Calculated properties

| compound | space group | theory | remark | result |
|---|---|---|---|---|
| K2ZrF6 | P-62m | PBEsol+U | doubtful | average electron effective mass 2.63 m_0 |
| As4MnRh3 | Pm | AM05 | - | formation enthalpy -0.39 eV per atom |